Relaxed structures from a DFT study of an Al vacancy near the interface of pseudomorphic Al0.5Ga0.5N on GaN(0001)

They can include metastable forms and reference structures, such as a clean host or a free molecule. Learned potentials proposed many of the starting structures, and made any amorphous part.

A periodic cell (Al39Ga120N160, charge +4, net moment 1 μB), relaxed in r2SCAN:
319
Lattice="12.7344 0 0 0 11.0283 0 0 0 25.6158" pbc="T T T"
N 0.007 1.84 0.734
N 3.185 1.838 0.69
N 6.371 1.839 0.732
N 9.553 1.837 0.688
N 1.594 4.594 0.688
N 4.779 4.597 0.733
N 7.96 4.595 0.688
N 11.149 4.597 0.733
N 0.002 7.354 0.688
N 3.188 7.356 0.733
N 6.369 7.353 0.689
N 9.556 7.355 0.734
N 1.597 10.113 0.733
N 4.776 10.111 0.688
N 7.963 10.112 0.733
N 11.146 10.11 0.689
Ga 4.774 0.917 1.344
Ga 11.143 0.918 1.344
Ga 3.183 3.673 1.344
Ga 9.55 3.674 1.341
Ga 1.592 6.431 1.34
Ga 7.958 6.431 1.342
Ga 0.001 9.19 1.343
Ga 6.367 9.189 1.342
Ga 1.603 0.923 1.358
Ga 7.97 0.923 1.353
Ga 0.011 3.68 1.355
Ga 6.378 3.68 1.353
Ga 4.786 6.438 1.353
Ga 11.153 6.438 1.352
Ga 3.194 9.196 1.356
Ga 9.561 9.195 1.353
N 1.589 0.924 3.315
N 4.767 0.922 3.305
N 7.955 0.924 3.308
N 11.136 0.923 3.305
N 3.177 3.677 3.304
N 6.364 3.68 3.307
N 9.542 3.679 3.3
N 12.731 3.68 3.311
N 1.585 6.437 3.299
N 4.773 6.438 3.307
N 7.951 6.436 3.301
N 11.139 6.439 3.306
N 3.18 9.197 3.311
N 6.36 9.194 3.301
N 9.546 9.196 3.308
N 12.729 9.195 3.305
Ga 3.176 1.843 3.944
Ga 6.358 1.842 3.936
Ga 9.54 1.844 3.939
Ga 12.725 1.841 3.939
Ga 1.584 4.601 3.935
Ga 4.769 4.599 3.934
Ga 7.95 4.6 3.939
Ga 11.13 4.6 3.932
Ga 3.175 7.356 3.934
Ga 6.36 7.358 3.939
Ga 9.54 7.356 3.934
Ga 12.727 7.356 3.936
Ga 1.583 10.113 3.941
Ga 4.769 10.114 3.94
Ga 7.948 10.114 3.938
Ga 11.133 10.114 3.938
N 3.172 1.843 5.908
N 6.354 1.843 5.894
N 9.534 1.844 5.897
N 12.722 1.842 5.906
N 1.581 4.604 5.891
N 4.768 4.601 5.891
N 7.945 4.6 5.895
N 11.127 4.601 5.89
N 3.174 7.358 5.892
N 6.357 7.361 5.896
N 9.537 7.358 5.891
N 12.722 7.357 5.892
N 1.582 10.116 5.91
N 4.766 10.115 5.899
N 7.945 10.117 5.897
N 11.129 10.114 5.896
Ga 1.581 0.926 6.527
Ga 4.771 0.923 6.521
Ga 7.942 0.925 6.53
Ga 11.122 0.923 6.515
Ga 3.176 3.691 6.514
Ga 6.357 3.678 6.528
Ga 9.537 3.683 6.522
Ga 12.721 3.691 6.511
Ga 1.583 6.442 6.518
Ga 4.769 6.439 6.521
Ga 7.948 6.438 6.523
Ga 11.129 6.439 6.518
Ga 3.182 9.191 6.521
Ga 6.358 9.196 6.529
Ga 9.535 9.194 6.521
Ga 12.718 9.192 6.514
N 1.574 0.929 8.534
N 4.762 0.924 8.489
N 7.929 0.927 8.498
N 11.109 0.923 8.483
N 3.17 3.698 8.473
N 6.35 3.673 8.492
N 9.53 3.683 8.482
N 12.712 3.695 8.476
N 1.577 6.445 8.476
N 4.764 6.441 8.48
N 7.941 6.438 8.481
N 11.122 6.442 8.48
N 3.18 9.192 8.495
N 6.347 9.202 8.493
N 9.53 9.198 8.483
N 12.711 9.193 8.482
Ga 6.341 1.843 9.134
Ga 3.2 1.878 9.068
Ga 9.516 1.851 9.107
Ga 12.677 1.867 9.054
Ga 1.577 4.611 9.1
Ga 4.766 4.608 9.113
Ga 7.938 4.603 9.11
Ga 11.112 4.608 9.101
Ga 3.173 7.344 9.108
Ga 12.716 7.349 9.1
Ga 6.354 7.36 9.108
Ga 9.527 7.359 9.105
Ga 1.576 10.079 9.061
Ga 4.766 10.122 9.123
Ga 7.94 10.116 9.114
Ga 11.117 10.112 9.1
N 1.565 4.61 11.048
N 6.301 1.829 11.129
N 9.513 1.846 11.075
N 3.165 1.879 11.079
N 12.685 1.856 11.083
N 4.763 4.602 11.061
N 7.936 4.598 11.072
N 11.112 4.601 11.068
N 3.166 7.35 11.075
N 6.355 7.367 11.067
N 9.527 7.361 11.069
N 12.717 7.361 11.064
N 1.575 10.101 11.093
N 4.755 10.137 11.11
N 7.939 10.119 11.08
N 11.124 10.118 11.069
Ga 1.571 0.94 11.286
Ga 4.694 0.937 11.742
Ga 7.918 0.922 11.701
Ga 11.09 0.917 11.677
Ga 6.341 3.688 11.703
Ga 9.521 3.685 11.701
Ga 12.717 3.716 11.665
Ga 1.571 6.436 11.702
Ga 4.773 6.433 11.694
Ga 7.94 6.437 11.7
Ga 11.117 6.443 11.676
Ga 3.186 9.174 11.681
Ga 6.358 9.193 11.703
Ga 9.526 9.193 11.693
Ga 12.696 9.185 11.679
Ga 3.162 3.728 11.763
N 0.013 3.729 13.632
N 3.142 3.853 13.633
N 4.839 6.477 13.65
N 11.144 6.465 13.637
N 3.229 9.174 13.648
N 7.931 0.938 13.665
N 11.075 0.904 13.662
N 6.386 3.695 13.666
N 9.504 3.659 13.678
N 7.93 6.417 13.672
N 1.521 6.451 13.678
N 6.346 9.181 13.677
N 9.576 9.222 13.653
N 12.681 9.181 13.663
N 4.611 0.899 13.86
Al 1.613 4.609 14.233
Ga 4.747 4.593 14.237
Al 9.479 1.85 14.258
Ga 6.372 1.892 14.334
Ga 12.418 2.038 14.342
Al 7.947 4.607 14.263
Ga 11.09 4.643 14.27
Ga 3.2 7.264 14.263
Al 6.388 7.35 14.258
Al 12.692 7.322 14.255
Ga 9.531 7.365 14.274
Al 4.793 9.993 14.312
Ga 7.959 10.113 14.286
Al 11.12 10.111 14.271
Ga 1.601 9.748 14.359
N 3.364 1.187 14.471
N 3.304 1.367 15.732
N 9.545 1.816 16.148
N 1.557 4.581 16.145
N 12.691 7.329 16.147
N 0.062 1.849 16.178
N 4.842 4.622 16.222
N 7.942 4.57 16.157
N 11.187 4.603 16.222
N 3.224 7.347 16.225
N 6.37 7.323 16.153
N 9.591 7.365 16.229
N 4.786 10.016 16.18
N 1.621 10.066 16.214
N 8.008 10.125 16.239
N 11.118 10.087 16.154
N 6.451 1.861 16.261
Al 1.573 0.852 16.714
Ga 4.93 0.823 16.816
Al 8.011 0.911 16.825
Ga 11.122 0.887 16.829
Al 0.017 3.697 16.818
Al 6.403 3.685 16.827
Ga 9.552 3.67 16.817
Ga 7.976 6.416 16.819
Al 11.142 6.427 16.813
Ga 1.569 6.467 16.816
Al 4.825 6.462 16.806
Al 3.228 9.15 16.836
Ga 6.42 9.145 16.837
Al 9.562 9.179 16.813
Ga 12.687 9.156 16.839
Ga 3.197 3.987 16.867
N 1.672 0.945 18.586
N 4.761 0.895 18.728
N 8.02 0.934 18.703
N 0.049 3.688 18.685
N 3.167 3.654 18.73
N 6.421 3.695 18.704
N 11.193 6.448 18.695
N 4.826 6.451 18.691
N 3.233 9.2 18.699
N 9.605 9.207 18.696
N 11.139 0.898 18.758
N 9.536 3.652 18.763
N 1.57 6.41 18.758
N 7.944 6.41 18.768
N 6.358 9.165 18.775
N 12.719 9.171 18.767
Ga 0.038 1.838 19.329
Al 3.202 1.825 19.313
Ga 1.621 10.113 19.333
Al 4.791 10.092 19.347
Ga 6.405 1.844 19.352
Al 9.567 1.837 19.354
Al 1.58 4.594 19.353
Ga 4.827 4.607 19.364
Al 7.977 4.592 19.353
Ga 11.158 4.597 19.352
Al 0.004 7.343 19.355
Ga 3.207 7.344 19.358
Al 6.384 7.343 19.356
Ga 9.573 7.353 19.354
Ga 7.99 10.108 19.36
Al 11.149 10.101 19.354
N 3.16 1.816 21.194
N 9.533 1.815 21.232
N 1.571 4.571 21.224
N 7.938 4.571 21.234
N 6.343 7.327 21.236
N 12.713 7.33 21.232
N 4.753 10.09 21.224
N 11.121 10.088 21.231
N 0.055 1.85 21.275
N 6.409 1.852 21.295
N 4.816 4.609 21.299
N 11.189 4.609 21.298
N 3.225 7.368 21.3
N 9.595 7.368 21.303
N 1.637 10.135 21.278
N 8.004 10.124 21.306
Al 1.613 0.922 21.871
Ga 4.777 0.913 21.873
Al 7.979 0.918 21.878
Ga 11.151 0.912 21.875
Al 0.017 3.673 21.873
Ga 3.185 3.664 21.875
Al 6.387 3.675 21.879
Ga 9.555 3.669 21.881
Ga 1.594 6.427 21.881
Al 4.791 6.436 21.883
Ga 7.963 6.425 21.881
Al 11.159 6.434 21.88
Ga 0.005 9.186 21.875
Al 3.2 9.194 21.871
Ga 6.371 9.183 21.879
Al 9.569 9.19 21.882
N 1.638 0.941 23.759
N 4.746 0.9 23.824
N 8.002 0.94 23.768
N 11.12 0.901 23.827
N 0.044 3.693 23.762
N 3.156 3.653 23.824
N 6.409 3.696 23.767
N 9.525 3.656 23.832
N 1.565 6.411 23.83
N 7.932 6.413 23.833
N 4.817 6.452 23.77
N 11.187 6.453 23.769
N 3.225 9.212 23.761
N 6.339 9.171 23.83
N 9.596 9.211 23.77
N 12.711 9.172 23.826
Ga 0.014 1.84 24.398
Al 3.188 1.836 24.407
Ga 6.379 1.84 24.396
Al 9.556 1.836 24.404
Al 1.595 4.591 24.404
Ga 4.787 4.596 24.397
Al 7.963 4.594 24.405
Ga 11.156 4.597 24.396
Al 0.004 7.351 24.404
Ga 3.195 7.356 24.396
Al 6.371 7.351 24.405
Ga 9.563 7.354 24.398
Ga 1.605 10.113 24.396
Al 4.778 10.108 24.403
Ga 7.971 10.112 24.396
Al 11.149 10.108 24.404

A periodic cell (Al39Ga120N160, charge +3), relaxed in r2SCAN:
319
Lattice="12.7344 0 0 0 11.0283 0 0 0 25.6158" pbc="T T T"
N 0.005 1.846 0.737
N 3.182 1.844 0.692
N 6.369 1.846 0.735
N 9.552 1.844 0.691
N 1.591 4.601 0.69
N 4.776 4.603 0.735
N 7.958 4.601 0.69
N 11.147 4.603 0.736
N 0 7.36 0.691
N 3.186 7.362 0.735
N 6.366 7.358 0.689
N 9.554 7.36 0.737
N 1.595 10.12 0.738
N 4.773 10.117 0.69
N 7.962 10.117 0.736
N 11.144 10.117 0.691
Ga 4.771 0.923 1.347
Ga 11.139 0.923 1.347
Ga 3.179 3.68 1.348
Ga 9.546 3.68 1.345
Ga 1.587 6.437 1.345
Ga 7.954 6.437 1.345
Ga 6.362 9.193 1.344
Ga 12.73 9.194 1.347
Ga 1.598 0.93 1.362
Ga 7.966 0.929 1.356
Ga 0.007 3.686 1.36
Ga 6.373 3.686 1.356
Ga 4.781 6.443 1.357
Ga 11.149 6.443 1.357
Ga 3.189 9.2 1.36
Ga 9.557 9.2 1.356
N 1.593 0.921 3.32
N 4.772 0.919 3.308
N 7.96 0.921 3.31
N 11.142 0.92 3.309
N 0.002 3.677 3.317
N 3.181 3.675 3.309
N 6.368 3.679 3.31
N 9.548 3.677 3.304
N 1.59 6.432 3.305
N 4.776 6.434 3.311
N 7.956 6.433 3.304
N 11.144 6.435 3.313
N -0.001 9.19 3.309
N 3.184 9.191 3.317
N 6.365 9.189 3.303
N 9.552 9.192 3.311
Ga -0.001 1.838 3.937
Ga 3.185 1.839 3.939
Ga 6.368 1.84 3.93
Ga 9.55 1.84 3.933
Ga 1.593 4.596 3.935
Ga 4.776 4.595 3.931
Ga 7.958 4.597 3.935
Ga 11.139 4.596 3.931
Ga 3.183 7.349 3.932
Ga 0.001 7.351 3.935
Ga 6.367 7.352 3.935
Ga 9.548 7.352 3.93
Ga 1.591 10.109 3.936
Ga 4.778 10.109 3.932
Ga 7.957 10.109 3.928
Ga 11.141 10.11 3.933
N 0 1.834 5.913
N 3.182 1.833 5.912
N 6.367 1.836 5.893
N 9.548 1.834 5.896
N 1.591 4.591 5.902
N 4.773 4.589 5.896
N 7.955 4.59 5.898
N 11.139 4.59 5.898
N -0.001 7.343 5.9
N 3.183 7.341 5.9
N 6.363 7.344 5.898
N 9.546 7.347 5.894
N 1.59 10.105 5.911
N 4.777 10.101 5.895
N 7.956 10.104 5.891
N 11.139 10.104 5.898
Ga 1.592 0.913 6.519
Ga 4.784 0.909 6.507
Ga 7.955 0.912 6.513
Ga 11.133 0.912 6.508
Ga 3.184 3.677 6.513
Ga 6.363 3.671 6.521
Ga 9.544 3.671 6.515
Ga 12.731 3.68 6.512
Ga 1.591 6.426 6.52
Ga 4.776 6.422 6.522
Ga 7.955 6.427 6.517
Ga 11.135 6.429 6.514
Ga 3.19 9.177 6.506
Ga 6.369 9.18 6.514
Ga 9.543 9.183 6.513
Ga 12.726 9.18 6.507
N 1.592 0.908 8.538
N 4.787 0.901 8.473
N 7.955 0.905 8.479
N 11.13 0.907 8.483
N 3.181 3.671 8.489
N 6.356 3.667 8.493
N 9.542 3.667 8.483
N 12.73 3.68 8.495
N 1.589 6.416 8.496
N 4.773 6.41 8.498
N 7.954 6.422 8.483
N 11.133 6.425 8.485
N 3.189 9.167 8.48
N 6.367 9.173 8.478
N 9.544 9.181 8.483
N 12.722 9.171 8.483
Ga 1.591 10.054 9.046
Ga 3.229 1.84 9.06
Ga 6.372 1.827 9.107
Ga 9.534 1.832 9.096
Ga 12.698 1.847 9.052
Ga 1.597 4.583 9.114
Ga 4.77 4.578 9.126
Ga 7.95 4.587 9.103
Ga 11.122 4.592 9.098
Ga 3.186 7.328 9.103
Ga 6.366 7.339 9.106
Ga 9.537 7.344 9.101
Ga 12.726 7.33 9.095
Ga 4.785 10.093 9.097
Ga 7.951 10.097 9.103
Ga 11.13 10.096 9.092
N 4.778 10.084 11.049
N 3.212 1.81 11.076
N 6.366 1.827 11.06
N 9.549 1.83 11.064
N 12.719 1.836 11.092
N 4.735 4.548 11.127
N 1.603 4.567 11.11
N 7.946 4.583 11.071
N 11.128 4.586 11.072
N 3.179 7.327 11.079
N 6.357 7.326 11.073
N 9.537 7.343 11.071
N 12.732 7.335 11.07
N 1.589 10.068 11.083
N 7.948 10.094 11.072
N 11.14 10.1 11.068
Ga 1.601 0.901 11.272
Ga 7.948 0.905 11.688
Ga 11.116 0.901 11.674
Ga 3.161 3.603 11.735
Ga 6.364 3.65 11.697
Ga 9.531 3.666 11.691
Ga 12.717 3.691 11.674
Ga 1.589 6.423 11.692
Ga 4.774 6.403 11.693
Ga 7.949 6.417 11.702
Ga 11.124 6.429 11.676
Ga 3.215 9.165 11.663
Ga 6.362 9.167 11.703
Ga 9.535 9.18 11.688
Ga 12.71 9.167 11.67
Ga 4.808 0.877 11.761
N 4.89 0.8 13.633
N 8.015 0.924 13.644
N 0 3.737 13.646
N 11.154 6.467 13.641
N 3.242 9.179 13.634
N 9.588 9.213 13.649
N 11.113 0.903 13.66
N 6.393 3.675 13.664
N 9.511 3.654 13.672
N 1.555 6.425 13.677
N 4.797 6.396 13.662
N 7.929 6.397 13.677
N 6.348 9.117 13.676
N 12.696 9.175 13.659
N 3.081 3.551 13.86
Ga 6.347 1.799 14.232
Al 4.816 10.121 14.229
Al 9.505 1.846 14.252
Ga 4.832 4.569 14.329
Al 7.95 4.589 14.26
Al 1.499 4.664 14.309
Ga 11.069 4.651 14.276
Ga 3.215 7.301 14.28
Al 6.376 7.325 14.254
Al 12.699 7.331 14.254
Ga 9.526 7.366 14.269
Ga 1.617 9.761 14.339
Ga 7.948 10.104 14.252
Al 11.125 10.112 14.263
Ga 12.438 2.034 14.357
N 2.708 2.323 14.472
N 2.834 2.185 15.734
N 9.529 1.844 16.145
N 12.69 7.378 16.143
N 4.752 10.093 16.144
N 11.105 10.116 16.149
N 6.425 1.882 16.219
N 12.719 1.898 16.214
N 7.927 4.585 16.156
N 11.159 4.644 16.226
N 1.513 4.662 16.176
N 6.342 7.338 16.152
N 3.214 7.401 16.231
N 9.574 7.388 16.225
N 7.99 10.145 16.221
N 1.633 10.168 16.179
N 4.832 4.657 16.258
Al 1.526 0.946 16.719
Al 8.005 0.934 16.8
Ga 11.093 0.916 16.837
Al 6.39 3.701 16.826
Ga 9.536 3.695 16.821
Al 12.715 3.747 16.838
Ga 3.174 3.862 16.817
Ga 7.959 6.434 16.815
Ga 1.565 6.507 16.834
Al 4.796 6.482 16.824
Al 11.132 6.468 16.812
Al 3.216 9.214 16.82
Ga 6.404 9.161 16.81
Al 9.547 9.203 16.803
Ga 12.684 9.208 16.827
Ga 5.053 0.778 16.868
N 1.653 0.983 18.588
N 4.748 0.923 18.73
N 8.002 0.96 18.685
N 0.032 3.723 18.698
N 3.151 3.682 18.727
N 6.408 3.718 18.701
N 4.809 6.481 18.701
N 11.183 6.481 18.692
N 3.218 9.237 18.686
N 9.591 9.233 18.687
N 11.12 0.923 18.764
N 9.523 3.678 18.765
N 1.56 6.447 18.768
N 7.93 6.435 18.763
N 6.338 9.192 18.756
N 12.712 9.206 18.755
Ga 0.017 1.871 19.337
Al 3.181 1.866 19.317
Al 1.581 4.623 19.349
Ga 1.608 10.15 19.334
Ga 6.405 1.881 19.365
Al 9.551 1.861 19.355
Ga 4.797 4.628 19.355
Al 7.962 4.618 19.355
Ga 11.143 4.63 19.361
Ga 3.193 7.379 19.362
Al 6.37 7.368 19.354
Ga 9.56 7.38 19.353
Al 12.728 7.375 19.357
Al 4.773 10.107 19.356
Ga 7.975 10.133 19.353
Al 11.136 10.127 19.354
N 3.151 1.835 21.194
N 9.52 1.835 21.231
N 1.563 4.594 21.223
N 7.927 4.592 21.232
N 6.334 7.35 21.231
N 12.702 7.355 21.231
N 4.743 10.11 21.224
N 11.111 10.107 21.228
N 0.044 1.872 21.279
N 6.4 1.872 21.298
N 4.806 4.63 21.294
N 11.178 4.633 21.301
N 3.216 7.393 21.3
N 9.585 7.389 21.298
N 7.994 10.145 21.297
N 1.628 10.158 21.276
Al 1.604 0.944 21.878
Ga 4.766 0.933 21.881
Al 7.97 0.936 21.886
Ga 11.14 0.931 21.881
Al 0.01 3.697 21.878
Ga 3.176 3.687 21.88
Al 6.375 3.699 21.885
Ga 9.544 3.689 21.888
Ga 1.584 6.448 21.886
Ga 7.954 6.446 21.886
Al 4.783 6.456 21.884
Al 11.15 6.456 21.886
Al 3.189 9.215 21.88
Ga 6.363 9.202 21.886
Al 9.559 9.209 21.884
Ga 12.73 9.208 21.882
N 4.741 0.914 23.825
N 11.114 0.914 23.826
N 1.633 0.955 23.761
N 7.997 0.953 23.768
N 0.039 3.708 23.762
N 3.151 3.666 23.824
N 6.404 3.71 23.767
N 9.52 3.67 23.832
N 1.56 6.426 23.83
N 7.927 6.427 23.831
N 4.812 6.467 23.767
N 11.181 6.468 23.77
N 3.219 9.227 23.763
N 6.333 9.185 23.83
N 9.59 9.225 23.768
N 12.706 9.186 23.827
Al 3.182 1.849 24.415
Al 9.551 1.849 24.413
Ga 0.009 1.855 24.407
Ga 6.374 1.854 24.406
Al 1.591 4.604 24.412
Ga 4.782 4.611 24.406
Al 7.958 4.606 24.414
Ga 11.152 4.611 24.406
Al -0.001 7.364 24.413
Ga 3.191 7.369 24.406
Al 6.365 7.362 24.413
Ga 9.558 7.368 24.408
Ga 1.6 10.128 24.408
Al 4.773 10.121 24.413
Ga 7.967 10.125 24.407
Al 11.143 10.121 24.413

A periodic cell (Al39Ga120N160, charge +2, net moment 1 μB), relaxed in r2SCAN:
319
Lattice="12.7344 0 0 0 11.0283 0 0 0 25.6158" pbc="T T T"
N 0.003 1.845 0.735
N 3.181 1.844 0.688
N 6.368 1.845 0.73
N 9.549 1.843 0.686
N 1.59 4.6 0.688
N 4.776 4.603 0.73
N 7.956 4.601 0.685
N 11.145 4.602 0.734
N -0.001 7.359 0.689
N 3.185 7.362 0.731
N 6.365 7.359 0.683
N 9.552 7.36 0.733
N 1.594 10.118 0.734
N 4.772 10.116 0.685
N 7.96 10.117 0.729
N 11.142 10.116 0.688
Ga 4.77 0.922 1.342
Ga 11.138 0.923 1.342
Ga 3.179 3.679 1.342
Ga 9.544 3.679 1.339
Ga 1.587 6.437 1.34
Ga 7.952 6.436 1.339
Ga 6.362 9.193 1.338
Ga 12.73 9.194 1.343
Ga 1.598 0.928 1.357
Ga 7.964 0.928 1.35
Ga 0.006 3.685 1.356
Ga 6.372 3.685 1.351
Ga 4.781 6.443 1.35
Ga 11.148 6.442 1.353
Ga 3.189 9.2 1.355
Ga 9.555 9.2 1.351
N 1.595 0.919 3.316
N 4.774 0.917 3.304
N 7.962 0.919 3.306
N 11.144 0.918 3.305
N 0.003 3.675 3.314
N 3.183 3.672 3.305
N 6.37 3.676 3.307
N 9.549 3.675 3.301
N 1.592 6.43 3.302
N 4.778 6.432 3.307
N 7.957 6.431 3.3
N 11.146 6.433 3.311
N 0.001 9.188 3.307
N 3.185 9.189 3.314
N 6.367 9.186 3.299
N 9.554 9.19 3.307
Ga 0.001 1.836 3.936
Ga 3.187 1.837 3.938
Ga 6.37 1.838 3.929
Ga 9.552 1.838 3.931
Ga 1.595 4.594 3.935
Ga 4.777 4.593 3.93
Ga 7.96 4.594 3.934
Ga 11.141 4.593 3.931
Ga 0.003 7.348 3.934
Ga 3.185 7.346 3.932
Ga 6.369 7.349 3.933
Ga 9.55 7.35 3.929
Ga 1.593 10.107 3.935
Ga 4.78 10.106 3.931
Ga 7.959 10.107 3.927
Ga 11.143 10.107 3.932
N 0.005 1.83 5.911
N 3.187 1.828 5.908
N 6.372 1.832 5.892
N 9.553 1.83 5.894
N 1.596 4.586 5.9
N 4.777 4.584 5.894
N 7.959 4.585 5.896
N 11.144 4.586 5.897
N 0.005 7.339 5.9
N 3.187 7.336 5.898
N 6.367 7.339 5.896
N 9.551 7.343 5.893
N 1.595 10.101 5.909
N 4.781 10.097 5.893
N 7.961 10.099 5.889
N 11.144 10.099 5.896
Ga 1.598 0.909 6.523
Ga 4.788 0.905 6.51
Ga 7.961 0.907 6.515
Ga 11.139 0.908 6.511
Ga 0.003 3.676 6.518
Ga 3.189 3.672 6.517
Ga 6.367 3.668 6.524
Ga 9.55 3.667 6.518
Ga 1.596 6.42 6.526
Ga 4.78 6.417 6.526
Ga 7.96 6.423 6.52
Ga 11.14 6.424 6.517
Ga 3.194 9.172 6.509
Ga 6.374 9.176 6.516
Ga 9.548 9.179 6.516
Ga 12.731 9.175 6.511
N 1.601 0.902 8.535
N 4.794 0.895 8.473
N 7.965 0.9 8.478
N 11.141 0.902 8.482
N 0.005 3.674 8.497
N 3.189 3.663 8.489
N 6.363 3.663 8.492
N 9.551 3.661 8.482
N 1.596 6.406 8.498
N 4.779 6.402 8.498
N 7.961 6.417 8.482
N 11.14 6.42 8.486
N 3.195 9.159 8.48
N 6.375 9.166 8.477
N 9.553 9.176 8.483
N 12.73 9.164 8.483
Ga 3.237 1.835 9.073
Ga 6.381 1.822 9.111
Ga 9.545 1.826 9.103
Ga 12.709 1.841 9.062
Ga 1.608 4.574 9.13
Ga 4.775 4.569 9.139
Ga 7.958 4.582 9.109
Ga 11.132 4.586 9.105
Ga 0.001 7.323 9.105
Ga 3.193 7.32 9.113
Ga 6.372 7.332 9.112
Ga 9.545 7.338 9.107
Ga 1.598 10.049 9.054
Ga 4.792 10.086 9.101
Ga 7.958 10.091 9.109
Ga 11.138 10.091 9.101
N 4.786 10.073 11.046
N -0.001 1.829 11.092
N 3.225 1.8 11.084
N 6.381 1.821 11.057
N 9.566 1.823 11.066
N 4.741 4.535 11.132
N 1.621 4.552 11.119
N 7.959 4.577 11.071
N 11.14 4.579 11.075
N 0.01 7.325 11.075
N 3.186 7.316 11.082
N 6.364 7.315 11.074
N 9.546 7.337 11.074
N 1.597 10.061 11.082
N 7.957 10.086 11.072
N 11.151 10.095 11.072
Ga 1.614 0.893 11.29
Ga 7.962 0.9 11.696
Ga 11.133 0.897 11.692
Ga 6.374 3.644 11.706
Ga 9.542 3.659 11.702
Ga 12.73 3.685 11.69
Ga 1.6 6.408 11.711
Ga 4.781 6.39 11.707
Ga 7.957 6.411 11.711
Ga 11.133 6.422 11.687
Ga 3.223 9.155 11.671
Ga 6.37 9.157 11.712
Ga 9.545 9.175 11.696
Ga 12.72 9.158 11.683
Ga 4.826 0.866 11.769
Ga 3.175 3.583 11.787
N 4.946 0.773 13.627
N 8.048 0.918 13.643
N 11.163 6.46 13.647
N 3.246 9.17 13.633
N 11.154 0.903 13.673
N 0.009 3.733 13.651
N 6.411 3.673 13.661
N 9.524 3.65 13.677
N 1.563 6.402 13.689
N 4.801 6.375 13.67
N 7.939 6.393 13.68
N 6.36 9.1 13.676
N 9.601 9.21 13.652
N 12.71 9.165 13.666
N 3.087 3.522 13.902
Ga 6.377 1.799 14.241
Al 4.827 10.106 14.239
Al 9.535 1.841 14.265
Ga 4.818 4.526 14.337
Al 1.534 4.62 14.327
Al 7.959 4.583 14.266
Ga 11.087 4.638 14.285
Ga 3.219 7.288 14.287
Al 6.377 7.312 14.266
Al 12.714 7.317 14.265
Ga 9.535 7.362 14.276
Ga 7.954 10.099 14.258
Al 11.14 10.109 14.272
Ga 12.522 2.018 14.37
Ga 1.629 9.768 14.355
N 2.716 2.239 14.526
N 3.035 2.039 15.91
N 4.736 10.112 16.138
N 9.52 1.839 16.154
N 6.408 1.889 16.211
N 12.732 1.897 16.235
N 1.52 4.643 16.194
N 7.928 4.593 16.159
N 11.161 4.641 16.234
N 6.334 7.349 16.159
N 3.21 7.4 16.234
N 9.575 7.39 16.23
N 12.693 7.374 16.152
N 7.986 10.145 16.219
N 11.105 10.114 16.155
N 1.627 10.175 16.193
N 4.819 4.651 16.266
Al 1.573 0.979 16.738
Ga 4.79 0.95 16.684
Al 7.958 0.937 16.795
Ga 11.097 0.92 16.836
Al 6.383 3.698 16.815
Ga 9.532 3.692 16.82
Al 12.72 3.742 16.846
Ga 3.167 3.8 16.827
Ga 7.949 6.444 16.815
Ga 1.57 6.489 16.836
Al 4.791 6.474 16.821
Al 11.133 6.467 16.814
Al 3.218 9.22 16.813
Ga 6.367 9.205 16.801
Al 9.54 9.209 16.803
Ga 12.691 9.212 16.829
N 1.637 0.981 18.619
N 4.711 0.946 18.666
N 7.99 0.963 18.683
N 0.026 3.725 18.71
N 6.402 3.723 18.697
N 4.804 6.485 18.701
N 11.177 6.482 18.697
N 3.209 9.24 18.683
N 9.584 9.235 18.689
N 11.11 0.925 18.768
N 3.143 3.691 18.752
N 9.516 3.681 18.767
N 7.924 6.439 18.766
N 1.555 6.45 18.774
N 6.329 9.201 18.752
N 12.704 9.206 18.76
Ga 0.009 1.869 19.339
Al 3.176 1.869 19.32
Ga 6.362 1.865 19.316
Al 9.536 1.861 19.346
Ga 4.789 4.63 19.347
Al 7.952 4.618 19.347
Al 6.361 7.38 19.343
Ga 9.552 7.382 19.348
Al 4.765 10.148 19.308
Ga 7.962 10.139 19.339
Al 11.129 10.129 19.35
Ga 1.602 10.154 19.331
Al 1.579 4.626 19.352
Ga 11.137 4.63 19.358
Ga 3.19 7.387 19.354
Al 12.724 7.378 19.354
N 3.143 1.839 21.203
N 9.512 1.838 21.228
N 1.555 4.599 21.23
N 7.921 4.595 21.23
N 6.329 7.355 21.226
N 12.696 7.357 21.233
N 4.736 10.121 21.198
N 11.105 10.109 21.229
N 0.034 1.875 21.286
N 6.388 1.872 21.274
N 4.802 4.634 21.294
N 11.171 4.635 21.304
N 3.212 7.397 21.299
N 9.58 7.391 21.299
N 7.988 10.147 21.291
N 1.621 10.158 21.28
Al 1.597 0.945 21.873
Ga 4.761 0.936 21.868
Al 7.957 0.941 21.867
Ga 11.131 0.934 21.875
Al 0.003 3.699 21.875
Ga 3.172 3.69 21.873
Al 6.368 3.695 21.868
Ga 9.537 3.69 21.879
Ga 7.946 6.449 21.876
Ga 1.581 6.452 21.88
Al 4.779 6.458 21.875
Al 11.144 6.458 21.881
Al 3.189 9.222 21.865
Ga 6.351 9.21 21.865
Al 9.551 9.212 21.876
Ga 12.725 9.21 21.876
N 4.738 0.914 23.82
N 11.109 0.914 23.826
N 1.628 0.956 23.761
N 7.991 0.955 23.758
N 0.035 3.71 23.764
N 3.148 3.668 23.824
N 6.4 3.709 23.758
N 9.515 3.67 23.829
N 1.557 6.428 23.83
N 7.923 6.428 23.827
N 4.809 6.468 23.763
N 11.178 6.469 23.769
N 3.218 9.23 23.756
N 6.328 9.187 23.82
N 9.585 9.226 23.765
N 12.702 9.187 23.827
Al 3.18 1.85 24.407
Al 9.545 1.849 24.405
Ga 0.005 1.855 24.401
Ga 6.37 1.855 24.396
Al 1.588 4.606 24.407
Ga 4.78 4.611 24.396
Al 7.953 4.606 24.404
Ga 11.147 4.612 24.401
Ga 3.189 7.372 24.396
Al 6.362 7.365 24.403
Ga 9.554 7.369 24.4
Al 12.731 7.365 24.409
Ga 1.598 10.128 24.4
Al 4.77 10.123 24.404
Ga 7.961 10.127 24.395
Al 11.139 10.122 24.407
